Q: What does r²SCAN+rVV10 give for a surface O atom (bonded to Zn, and to Si of the adsorbate; 0.1 Å above the adsorbate-free surface's top heavy atom) beside the adsorbed product of the step O-H* + SiMe3(NMe2) → O-SiMe3* + HNMe2 on hydroxyl-terminated wurtzite ZnO(0001) with bridging OH at a surface density of 5.6 nm⁻² (coverage 0.92 × 10¹⁴ cm⁻²) (remark: the slab has an unscreened polarization field; the product may have lower forms)?
A: The O–Zn bond length is 2.09 Å and the O(surface)-Si(adsorbate) bond distance is 1.63 Å.